crystal  space group  theory  bulk modulus [GPa]
Pb4C3Ge  P-43m  DFT (LDA)  86
Ga4AsPSb2  Pm  DFT-PBE  54